Simulation summary

Ti substituting for Si at the (131) twin boundary in C54 TiSi2, substituting on the most compressed Si site, one antisite atom per 0.73 nm², with a the shortest axis and c the longest
functional: DFT-r2SCAN
remark: not checked against measurements
solute segregation energy, referenced to a substitutional site in bulk TiSi2 (negative values favour segregation): -0.35 eV